Calculated properties

## Si(100) 2×1 with both atoms of every dimer bearing one Cl, etch step (*Ge)(*Si)SiCl2 + HCl(g) → (*Si)SiCl3 + *GeH (HCl breaking the Si-Ge back bond; once the site has reacted with 1 Cl2; Ge in place of one of the site's Si neighbours), lateral cell area of 1.18 nm²
transition-state theory on HSE06-D3(BJ)//r2SCAN+rVV10 with a ωB97M-V cluster correction results
remark: r2SCAN+rVV10 missed its lab check on barriers; includes the strain of a crowded layer
log10 of the rate of passing over the activation barrier in s⁻¹ per available site, gas reactant at 1 Torr, 25 °C: -23.4
log10 of the rate of passing over the activation barrier in s⁻¹ per available site, gas reactant at 1 Torr, 250 °C: -12.2
log10 of the rate of passing over the activation barrier in s⁻¹ per available site, gas reactant at 1 Torr, 600 °C: -6.1
base-10 logarithm of the forward rate constant in s⁻¹ at 25 °C, with the adsorbed state as the initial state: -16.4

## wurtzite AlN (P63mc), interstitial Na, charge +1
PBEsol results
on-site spring constant k_min of sodium in the most compliant direction: 13.7 eV/Å²
on-site IFC of Na (intermediate axis): 19.1 eV/Å²
largest eigenvalue of the on-site force-constant matrix of Na: 19.1 eV/Å²

## SnO2 (P42/mnm) at a substitutional Sb doping level of 8.6×10²⁰/cm³ (3.12% of Sn positions), neutral dopants in a periodic supercell, undoped r2SCAN lattice parameters, without SOC
LAK on r2SCAN geometries results
remark: not checked against measurements
number of delocalised electrons contributed per dopant: 1

## amorphous HfO2 surface with an OH density of 6.7 nm⁻², reaction O-[C4H12NSi]* + HfI4 → O-HfI3* + [C4H12NSi]I at a full inhibitor layer of bis(dimethylamino)dimethylsilane (bound by SiMe2(NMe2)2 + H* → SiC4H12N* + C2H7N; 1.7 per nm²), 1.19 nm² supercell, gas pressure 10 Pa
transition-state theory on optB88-vdW//r2SCAN+rVV10 results
remark: not checked against measurements; an unconfirmed saddle; one patch of a glass that a learned potential made; with estimated vibrations
log10 of the rate constant from the adsorbed state in s⁻¹ at 250 °C: -6.2

## bond cleavage in SiBr2N(CH3)2* yielding N(CH3)2* and SiBr2* on a hexagonal MoSi2(10-11) surface terminated by Si atoms
r2SCAN+rVV10//rev-vdW-DF2 results
remark: the same calculation in rev-vdW-DF2 missed its lab check; the saddle has no imaginary mode on a rigid slab; the barrier may be too low, as DFT didn't follow the whole path
Ea from the adsorbed reactant: 0.49 eV

## alpha-quartz SiO2, H-vacancy pair (H_i–V_Si), charge -1, C1 symmetry, local vibrational mode: the 2nd highest of 3, in a phonon gap
r2SCAN results
remark: its lab check passed, but had no case like this; may depend on the cell's size and k-points
ω_harm: 1022 cm^-1

## single O2 molecule in an interstitial position in amorphous 2:1 In-Zn oxide, at a site beside a void where it rests at charge 0 as a triplet O2 molecule, with O bonded to no metal, and O bonded to Zn at 2.27 Å, Zn at 2.45 Å
r2SCAN results
remark: a learned potential made the glass; not checked against measurements, and a related check on crystals missed; one site in one model
transition level (2-/0) below Ec: 0.06 eV

## a-InGaZnO (In:Ga:Zn = 1:4:1), O atom (neighbours Ga at 1.89 Å (which has 3 O), In at 2.15 Å (5 O), In at 2.15 Å (5 O), Ga at 2.25 Å (5 O); 2.53 Å from the defect) at an O vacancy (charge +1; the missing O was bonded to 1 In and 2 Ga; nearest metals Ga at 1.7 Å, In at 2.2 Å, Ga at 2.7 Å, In at 3.4 Å and Ga at 3.4 Å)
r2SCAN results
remark: not checked against measurements; a learned potential made the glass; this form is never the stable one in HSE06
A_iso(¹⁷O): -89.0 MHz
smallest-magnitude principal component of the oxygen-17 hyperfine interaction: -77.0 MHz
intermediate-magnitude ¹⁷O A-tensor principal component: -77.0 MHz
¹⁷O hyperfine principal value (largest in magnitude): -114 MHz

## CO2 dissociation to CO + O on Mo(110) with 7.1 preadsorbed CO per nm², simulation cell of 1.12 nm² in the surface plane
r2SCAN+rVV10//rev-vdW-DF2 results
remark: the same calculation in rev-vdW-DF2 missed its lab check on clean surfaces' barriers; any barrier to entering the layer is left out; no saddle, as the path falls straight to the products
E_max(proposed path) − E(gas-phase reactant): -1.08 eV

## wurtzite Ga0.75Sc0.25N with La on 16.7% of the cation sites, stress-free, one quasi-random Ga28Sc12La8N48 cell, lowest unconstrained path found for polarization reversal in 48 formula units
r2SCAN+rVV10 results
volume per cation at the transition state: 27.35 Å^3
lattice parameter ratio c/a of the transition-state structure: 1.579
calculated electronic band gap (at the transition state): 1.83 eV

## MFM capacitor at 0 V (ferroelectric: tetragonal P4mm PbTiO3 (001), both electrodes: Pt (001)), 17 cation planes thick, ending in PbO, fcc Pt strained to fit the film, abrupt single-domain model, with La in place of all the outermost cations at its top interface, at the bottom electrode
PBEsol with a finer k-mesh on r2SCAN+rVV10 geometries results
remark: the same calculation in r2SCAN+rVV10 missed its lab check; carriers spilled into the film in r2SCAN+rVV10, so barriers and fields reflect a pinned band edge, not the interface; a band edge is near the Fermi level in r2SCAN+rVV10, so carriers may spill into the film; includes any change in the interface's bonding
change in electron Schottky barrier height on polarization reversal (P away from minus toward the electrode): 0.18 eV

## loss of one O atom from adsorbed MoOBr2 to the surface, forming MoBr2* and O*, on Si-terminated Mo5Si3(110)
optB88-vdW//rev-vdW-DF2 results
remark: this method puts whole depositions too far uphill
ΔE of reaction with adsorbates at infinite separation: -0.74 eV

## aqueous ligand substitution [Ti(OH)4(H2O)2] + CH2O2 → [TiO(CHO2)(OH)(H2O)3] + H2O, ligand, in any protonation state: formate
ωB97M-V/SMD//B3LYP-D4 with 12 explicit outer waters results
remark: not checked against measurements, and ωB97M-V/SMD's mean absolute error on binding constants is 1.8 log units
decimal logarithm of the equilibrium constant K at 25 °C: 6.9
standard reaction free energy ΔG° at 25 °C: -39.4 kJ mol⁻¹

## O vacancy with added 2 F near the interface of amorphous HfO2 on monolayer WSe2, a-HfO2 side of interface 1, d = 2.0 Å
r2SCAN+rVV10 results
remark: one site in one model; the defect moves or rebonds away from this site; includes a wider rearrangement of the stack; a lower structure may be missing; not checked against measurements
binding energy (positive if bound) relative to 2 free F atoms (Fermi level at the VBM of monolayer WSe2): 10.40 eV
binding energy (positive if bound) relative to 2 free F atoms (Fermi level at mid-gap of monolayer WSe2): 11.81 eV
binding energy (positive if bound) relative to 2 free F atoms (Fermi level at the CBM of monolayer WSe2): 13.22 eV

## TiI3 adsorbed on Si-terminated TiSi2(111) (Strukturbericht C54)
rev-vdW-DF2 results
shortest Ti_ads–Ti_surf distance: 2.67 Å
smallest bond length between Ti of the adsorbate and Si of the surface: 2.69 Å
smallest bond length between I of the adsorbate and Ti of the surface: 3.08 Å
smallest bond length between I of the adsorbate and Si of the surface: 2.90 Å
maximum Ti-I bond length within the adsorbate: 2.90 Å

## single Ru adatom atop a coherently strained Pt monolayer on Ru(0001)
RPBE results
remark: not checked against measurements; the added element's arrangement is assumed
lowest hopping diffusion barrier: 0.134 eV

## splitting of Al(CH3)Br2* into AlBr2* and CH3* on Al-terminated γ-TiAl(110)
r2SCAN+rVV10//rev-vdW-DF2 results
remark: the same calculation in rev-vdW-DF2 missed its lab check; the slab's lower magnetic state isn't used
Ea from the adsorbed reactant: 0.32 eV
energy of the activated complex relative to the reactant in the gas phase: -1.61 eV

## benzaldehyde adsorbed on amorphous Al2O3 with 7.2 OH per nm², undissociated, 0.90 molecules/nm²
r2SCAN+rVV10 results
remark: not checked against measurements; one small patch, and a learned potential made the glass; the surface is metastable, as it has a lower form
energy of adsorption, negative when adsorption is favorable: -1.21 eV

## beta-Ga2O3 (C2/m), Au on Ga's site, octahedral Ga site, charge +2, no free-carrier scattering, 1e20 defects/cm³, 300 K, relaxation-time approximation
PBEsol (partly with r2SCAN force constants) + T-matrix and Boltzmann transport results
remark: the same calculation in r2SCAN missed its lab check on dopants that give free carriers; the defect's scattering is probably a little low
cut-off frequency below which phonon modes account for 50% of the lattice heat conduction: 2.1 THz
MFP below which phonons contribute 50% of the lattice thermal conductivity: 71 nm

## gaseous HSCH2CH2SH⁻, doublet, in loosely held pieces, anion of: 1,2-ethanedithiol
ωB97X-D3(BJ) results
remark: the ion is at best metastable
zero-point energy EZP: 1.859 eV

## InGaZnO4 (P2/m), Ir on Ga's site, with its cations ordered, net spin 1 μB at charge +1 and 2 μB at charge 0
HSE06 + one-dimensional multiphonon theory results
remark: other routes probably dominate; depends on where the coupling is taken; such values missed their lab check badly, and real capture can be far faster
direct multiphonon hole capture cross-section at 300 K, charge state 0: 2.1e-19 cm²
direct multiphonon hole capture cross-section at 150 K, charge state 0: 6.9e-20 cm²
direct multiphonon hole capture cross-section at 450 K, charge state 0: 6.9e-19 cm²
Cp (300 K, direct multiphonon capture, defect charge q = 0 before capture): 1.7e-12 cm³/s
Ea(σp) near 300 K, q = 0 before capture: 0.07 eV

## C in place of one Si atom 1.9 Å below the Si-terminated NbSi2(10-12) surface, C relaxes off the site
rev-vdW-DF2 results
vertical position of C above the clean surface's outermost atoms: -0.72 Å
off-center displacement of C: 1.20 Å
C–Si nearest-neighbour distance: 1.93 Å
C–Nb nearest-neighbour distance: 2.19 Å
QTAIM charge of C: -1.84 e
largest atomic displacement in the host lattice: 0.14 Å

## 180° domain wall parallel to (11-20) in GaN (wurtzite, P6_3mc), IDB in the armchair configuration
r2SCAN+rVV10 results
average length of the bonds formed by Ga within a ferroelectric domain: 1.944 Å
average length of the bonds formed by Ga at the domain boundary: 1.938 Å
average Ga bond length at the saddle point of domain-wall motion: 1.931 Å

## regular O atom near the a-HfO2/a-InGaZn4O7 interface, 2.0 Å into the amorphous InGaZn4O7 from interface 2, total charge +1, reaction: O-H → H on another O, sought towards the channel's middle
r2SCAN + transition-state theory with a kT/h prefactor results
remark: one path at one site in one model; not checked against measurements
log10 of the ZPE-corrected reverse rate constant in s⁻¹ at 125 °C: -0.4
log10 of the ZPE-corrected reverse rate constant in s⁻¹ at 400 °C: 5.3

## single O2 molecule in an interstitial position in amorphous 5:1 In-Zn oxide, at a site beside a void where it rests at charge 0 as a triplet O2 molecule, with O bonded to In at 2.37 Å, In at 2.44 Å, and O bonded to no metal
DD-PBE0 results
remark: a learned potential made the glass; not checked against measurements, and a related check on crystals missed; one site in one model
transition level (2-/0) below Ec: 0.32 eV

## amorphous InGaO_x (In/Ga = 1/5), O atom (bonded to 2 In and 2 Ga; to 1 In and 2 Ga without the defect; 2.42 Å from the defect) at interstitial H (charge -1; as H on metal; nearest metals Ga at 1.7 Å, Ga at 1.8 Å, Ga at 2.3 Å, Ga at 2.8 Å and In at 3.3 Å)
r2SCAN results
remark: such values missed their lab check; a learned potential made the glass; usually not the lowest form at this charge
¹⁷O C_Q: 3.07 MHz
EFG tensor asymmetry: 0.82

## Mo(C4H6)(CO)2⁺ → CO⁺ + Mo(C4H6)(CO) (gas phase), ligand: butadiene
ωB97M-V//ωB97X-D3(BJ) results
remark: not checked against measurements; a ground state's spin is unsure
dissociation energy D_0: 9.02 eV

## EtCp adsorbed on Al/Co-terminated CoAl(110)
rev-vdW-DF2 results
net atoms-in-molecules (AIM) charge of the adsorbate: -0.72 e
work function change upon adsorption at one adsorbate per 0.91 nm²: -0.80 eV
wavenumber of the stiffest harmonic adsorbate mode: 3106 cm^-1

## isolated neutral Ba–W diatomic system, interaction energy as a fraction of the bare internuclear repulsion, lowest state identified
scalar-relativistic r2SCAN results
remark: not checked against measurements
interatomic screening function at 0.4 Å separation: 0.0582
interatomic screening function at 0.45 Å separation: 0.0453
interatomic screening function at 0.5 Å separation: 0.0361
interatomic screening function at 0.6 Å separation: 0.0238
interatomic screening function at 0.7 Å separation: 0.0160
interatomic screening function at 0.8 Å separation: 0.0108

## HfF4 + SiH2Cl2 → HfHF3 + SiHCl2F (gas-phase ligand exchange)
transition-state theory with Eckart tunneling on CCSD(T)//ωB97X-D3(BJ) results
remark: not checked against measurements; its basis overbinds saddles with such heavy atoms, so the barrier is probably too low
log10 k at 100 °C (high-pressure limit, k in cm³ molecule⁻¹ s⁻¹): -24.3
log10 k at 200 °C (high-pressure limit, k in cm³ molecule⁻¹ s⁻¹): -22.3
log10 k at 300 °C (high-pressure limit, k in cm³ molecule⁻¹ s⁻¹): -21.0
log10 k at 400 °C (high-pressure limit, k in cm³ molecule⁻¹ s⁻¹): -20.0

## reaction W(N(CH3)2)* → W(CH3NCH2)* + H* on W(110)
rev-vdW-DF2 results
TS C···H distance (bond cleavage): 1.56 Å
ν‡ (magnitude of the imaginary frequency, fixed slab): 920 cm^-1
Q_ads^TS (Bader, net): -0.23 e
ZPVE correction to the forward barrier height: -0.18 eV

## Br adatom on clean NiAl(110), surface coverage 1.08 /nm²
vdW-DF2 results
shortest Br_ads–Al_surf bond distance: 2.40 Å